Computed values

In<sub>3</sub>AlP<sub>2</sub>Sb<sub>2</sub> (space group Amm2, #38)
functional: SCAN
remark: doubtful: the gap is so narrow that the bands may be inverted
mean electron mass: 0.04 m_e

Fr<sub>2</sub>ZrH<sub>6</sub> (space group P-3m1, #164)
functional: PBEsol
remark: doubtful
mean electron mass: 0.78 m_e

CH<sub>6</sub>BF<sub>4</sub>N<sub>3</sub> (space group R3m, #160)
functional: rVV10
mean electron mass: 0.81 m_e

AgCa2GaTe4 (space group I-42m)
functional: PBEsol
mean electron mass: 0.18 m_e

CuPS3 (space group P42/mnm)
functional: PBEsol+D3
mean electron mass: 1.99 m_e

NaC<sub>2</sub>N<sub>3</sub> (space group Pnma, #62)
functional: r2SCAN
remark: doubtful
mean electron mass: 2.14 m_e

ordered BCl<sub>0.5</sub>Br<sub>2.5</sub> (space group Pm, #6)
functional: rev-vdW-DF2
mean electron mass: 1.89 m_e

Pb<sub>5</sub>CdSe<sub>3</sub>Te<sub>3</sub> (space group P3m1, #156), -3% (11-20) biaxial strain
functional: HSE06
remark: doubtful
mean electron mass: 0.19 m_e

C<sub>4</sub>H<sub>5</sub>N<sub>3</sub>O<sub>2</sub> (space group P1, #1), ε = +3% along [100], all other strain components zero
functional: HSE06+D3
remark: doubtful
mean electron mass: 2.76 m_e

C<sub>2</sub>H<sub>7</sub>N<sub>3</sub>S<sub>2</sub> (space group P-1, #2)
functional: LDA
mean electron mass: 2.33 m_e

C3H6N8O6 (space group P-1), at 2 GPa
functional: PBEsol+D3(BJ)
mean electron mass: 5.65 m_e

AsOI (space group P-1, #2)
functional: AK13
mean electron mass: 0.58 m_e

Rb3RhH6 (space group Fm-3m), at 6 GPa
functional: r2SCAN
mean electron mass: 0.57 m_e

Pb<sub>2</sub>H<sub>7</sub>NS (space group Cc, #9)
functional: rVV10
mean electron mass: 0.34 m_e

Co<sub>4</sub>P<sub>4</sub>Se<sub>3</sub>S (space group R3, #146)
functional: HSE06
remark: doubtful: two programs disagree under PBEsol
mean electron mass: 1.77 m_e

HfTiMo<sub>2</sub>O<sub>10</sub> (space group P-1, #2), ε = +2.4% along [001], all other strain components zero
functional: HSE06
mean electron mass: 0.96 m_e

H4SnNBr3 (space group R3)
functional: HSE06
mean electron mass: 0.60 m_e

Rb<sub>2</sub>TeAt<sub>6</sub> (space group I4/m, #87)
functional: PBEsol
mean electron mass: 0.43 m_e

ScGe2BiTe5 (space group P3m1), -1% biaxial strain in the (0001) plane
functional: r2SCAN+rVV10
remark: doubtful
mean electron mass: 0.60 m_e

NaAlSiS<sub>4</sub> (space group I-4, #82)
functional: PBEsol
remark: doubtful
mean electron mass: 1.23 m_e

KRbCd<sub>2</sub>Ir<sub>2</sub>Cl<sub>12</sub> (space group C2, #5), -1% [100] uniaxial strain
functional: PBEsol
remark: doubtful
mean electron mass: 3.91 m_e

SnTiO<sub>3</sub> (space group I4/m, #87)
functional: PBEsol
mean electron mass: 0.89 m_e

C<sub>16</sub>H<sub>28</sub>N<sub>2</sub>O<sub>2</sub>Hg (space group C2, #5)
functional: r2SCAN+D3(BJ)
remark: doubtful
mean electron mass: 5.68 m_e

C<sub>6</sub>Br<sub>4</sub>O<sub>6</sub>Ru<sub>2</sub> (space group C2/m, #12), under +2.4% shear between [100] and [010]
functional: GAM
remark: doubtful
mean electron mass: 3.87 m_e